First-principles data

Formula & Space group & Case & Theory & Remark & Result \\
\hline
GaMnTe2I & P2/m & - & mBJ & - & magnetic moment 0.00 μB per atom \\
BiCu & R-3m & fixed CuIn cell & r2SCAN & - & mean nearest-neighbour distance 2.767 angstrom; mean bond length between the Bi site and its 12 nearest neighbours 2.950 angstrom \\
GaSc5N6 & C2/m & shear strain of +1.5% between the [001] and [010] directions & PBE & - & elastic strain energy 0.858 meV per atom; shear stress 1.615 GPa \\
SnPt2S6 & P-3m1 & - & PET-OMat-S (machine-learned potential) & doubtful: it includes the strain energy of another functional's geometry & enthalpy of formation -0.35 eV per atom \\
CdSnO2 & P21/m & - & PBE+D3(BJ) & - & enthalpy of formation -1.14 eV per atom \\
Mg2CdZnS4 & P3m1 & - & PBEsol & - & lowest zone-center optical phonon frequency (negative if imaginary) 44.30 cm⁻¹ \\
Ti2PbSrO6 & Pmm2 & at 16 GPa & PBE & - & volume per atom 11.5 Å³ per atom \\
Na2HCl & R-3m & (0001)-plane biaxial strain: +2% & HSE06@PBE & - & calculated bandgap 4.98 eV \\
Ca2SnO4 & Pbam & - & PET-MAD-S 1.6+D3(BJ) (machine-learned potential) & without LO-TO splitting & ω_max(Γ) 616 cm⁻¹ \\
InCsOS & Pmm2 & at 1.5 GPa & PBE & - & volume per atom 26.8 Å³ per atom \\
GaLiCs2H4F2 & C2/m & -2% axial strain in the [001] direction & GLLB-SC & - & calculated lowest direct bandgap 5.247 eV \\
Cd2CaAs2 & P-3m1 & - & PBEsol+D3 & without LO-TO splitting & ω_max(Γ) 199 cm⁻¹ \\